formula	symmetry	system	functional	remark	result
MgSb2B2F14	R3, #146	-	r²SCAN+rVV10	-	crystal density 3.72 g/cm3; energy above the convex hull of competing phases 38 meV atom⁻¹; E_coh 4.65 eV atom⁻¹
ordered Ga0.125Al0.875Sb	F-43m, #216	-	a fit to the RPA's screening (on r²SCAN's bands)	-	screening parameter μ 1.13 Å⁻¹
Zr2MgN3	C2/c, #15	-	r2SCAN	-	lowest principal plasma energy 4.32 eV; second-highest principal plasma energy divided by the highest 1; flat-surface absorptance averaged over the solar spectrum 50 %; luminous transmittance in daylight (200 nm film) 7 %; localised surface plasmon Q factor (−ε_1/ε_2) for 555 nm light 0.00; R at 555 nm 9 %
Cd4Se3S	Pmn21	(010) surface	r2SCAN	-	surface formation energy 0.3 J m-2
CuHgZnAlTe4	I-4	-	an optimally tuned hybrid (PBE-based, with a spin-orbit correction)	-	calculated direct–fundamental bandgap difference (optimally tuned hybrid functional) 0.00 eV
NbTiCrO6	P3, #143	-	PBEsol+U	without LO-TO splitting	maximum zone-center phonon frequency (no LO-TO splitting) 796 cm^-1
TaEu2PrO6	P21/c, #14	-	HSE06	-	full-QHA orientation-averaged linear expansion coefficient α_L at 300 K with the HSE06 hybrid functional 8.6 ×10⁻⁶ K⁻¹; absolute ratio of negative- to positive-Grüneisen mode contributions to thermal expansion at 300 K (HSE06) 0.00 %
IrKO2	R-3m, #166	-	r2SCAN	-	V/N 13 Å³ per atom
CsTl3Sn4S6	P-1	-	r²SCAN+rVV10	-	lattice thermal conductivity along the a axis at 300 K from the Boltzmann transport equation with r2SCAN 0.37 W/m-K; BTE-calculated b-direction phonon thermal conductivity κ_ph at 300 K in r2SCAN 0.32 W/m-K; c-axis lattice thermal conductivity at 300 K from the Boltzmann transport equation with r2SCAN 0.64 W/m-K; mean free path above which phonons carry half of the heat at 300 K (Boltzmann transport, r²SCAN) 9.9 nm; r2SCAN-BTE orientationally averaged lattice thermal conductivity at 300 K in the isotopically pure limit 0.44 W/m-K; Γ_4ph/Γ_total of heat-carrying phonons at 300 K (r2SCAN, BTE) 12.8 %
BaSe3	P-421m	temperature: 600, bands: hse06, carriers: electrons, doping: 19	perturbation theory (r²SCAN)	-	AMSET input high-frequency relative permittivity 7.2
Fe2BiGdO6	R3, #146	-	r2SCAN	-	crystal density 7.93 g/cm3; energy above the convex hull of competing phases 48 meV atom⁻¹; E_coh 5.35 eV atom⁻¹
NiRaO3	Pnma, #62	-	r²SCAN+U	-	magnetic moment per atom 0.0 μB/atom
GdRu2Sb	Fm-3m	temperature: 300	r2SCAN	without scattering by electrons or spins	largest principal value of the r2SCAN BTE lattice thermal conductivity tensor at 300 K 8.83 W/m-K; r2SCAN-BTE orientationally averaged lattice thermal conductivity at 300 K in the isotopically pure limit 9.56 W/m-K; lattice thermal conductivity along the a axis at 300 K from the Boltzmann transport equation with r2SCAN 8.83 W/m-K; BTE-calculated b-direction phonon thermal conductivity κ_ph at 300 K in r2SCAN 8.83 W/m-K; c-axis lattice thermal conductivity at 300 K from the Boltzmann transport equation with r2SCAN 8.83 W/m-K
ordered InSe0.25S0.75	Pm, #6	-	r²SCAN+rVV10	-	V/N 24 Å³ per atom
Na2TlW2Mo2O12	P-4m2	-	r2SCAN	-	magnetic moment per atom 0.0 μB/atom
orthorhombic CaHfO3	Pnma	-	r²SCAN with independent particles and HSE06's gap, at 589 nm	-	Δn at 589 nm (for hν < direct E_g) 0.016; refractive index at 589 nm (for photon energies below the direct gap) 1.99